First-principles data

Sb2Te3, sheet; optB88-vdW; valence band maximum below the vacuum level 4.37 eV
stannic sulfide (SnS2), isolated sheet; PBE0@PBE; valence band maximum below the vacuum level 7.64 eV